O at an interstitial site of the Σ5 (210)[001] symmetrical tilt boundary in CsCl-structured RuAl, Γ = 1/1.19 atoms/nm² by RPBE (remark: not checked against measurements) => segregation energy of the most favorable segregation site, with respect to an interstitial site in bulk RuAl (negative for binding) -0.88 eV
interstitial C at the coincidence interface of RuAl(110) with Ti-terminated TiN(111), areal solute density 1/1.64 nm⁻², commensurate 13:21 surface cells, θ = 11.3°, ε(TiN) = 1.7%, -1.2% by r2SCAN meta-GGA (remark: not checked against measurements; an idealized interface, with no sites tried inside the TiN) => segregation energy of the most favorable segregation site, with respect to an interstitial site in bulk RuAl (negative for binding) -1.73 eV